| Compound | Space group | System | Functional | Surface energy [J/m2] |
|---|---|---|---|---|
| NbO(PO4) | P212121 | (100) surface | r2SCAN+rVV10 | 1.0 |